Simulation summary

Formula & Space group & System & Functional & Mean density of states in a window of roughly ±0.4 eV centred on E_F [states/eV per atom] \\
\hline
Mg3ScZn8 & P3m1 & neutral Zn vacancy (site 3 of 4), 36-atom cell & PBEsol & 0.371 \\